First-principles data

With LC-ωPBE-D3(BJ)/SMD//B3LYP-D4, we obtain for the cleavage of the Si–N bond in the cluster model Si(OSiH<sub>3</sub>)(NH<sub>2</sub>)<sub>2</sub>–NHSiH<sub>3</sub> of silicon oxynitride by OH⁻ and N(CH<sub>3</sub>)<sub>4</sub>⁺ in water (3 further explicit waters, etchant at 1 mol/L, its parts already together, associative path) (remark: this method missed its lab check) a ΔG of the reactant complex vs. separated reactants (25 °C) of 25.8 kJ mol⁻¹, a free energy of the Si–O bond-forming transition state TS1 relative to the isolated reactants at 25 °C of 50.6 kJ mol⁻¹, a relative free energy ΔG of the adduct IM1 at 25 °C (separated reactants taken as zero) of 9.4 kJ mol⁻¹, a relative Gibbs energy of TS2 (hydrogen transfer, 25 °C, separated reactants as zero) of 49.9 kJ mol⁻¹, a relative Gibbs energy of the adduct INT2 (25 °C, separated reactants as zero) of 47.4 kJ mol⁻¹ and a Gibbs free energy of TS3 (Si-N bond cleavage) relative to the separated reactants at 25 °C of 56.6 kJ mol⁻¹.